Simulation summary

Task: estimate the DFT (LDA) result for Re1 S1 Se1 (R3m).
Answer: volume 17.9 Å³/atom